Computed values

Crystal  Case  Method  Remark  ¹³⁹La Fermi contact hyperfine coupling [MHz]  Anisotropic ¹³⁹La hyperfine coupling constant b (A∥ = a + 2b) [MHz]
A-type lanthanum sesquioxide  complex of a substitutional Sr impurity at the La site and a substitutional Hf impurity at the La site, charge +1, spin 1/2, about C1 symmetry, nucleus: La with 7 O at 2.33 to 2.75 Å, 2.66 Å from the atom with the most spin  DD-PBE0 on HSE06 geometries  a lower, rearranged state exists; the isotropic part lacks core polarization  6.08  17.5